DFT results

r²SCAN+U gives VTiLiO4 [C2/m] a magnetic moment per atom of 0.00 μB per atom. r2SCAN meta-GGA predicts that Ir3Y2Ge5 [Ibam] has a density ρ of 10.35 g cm⁻³, an energy above the convex hull of competing phases of -2 meV per atom, an energy of cohesion of 5.68 eV atom⁻¹ and a N(E_F) of 0.34 per eV per atom.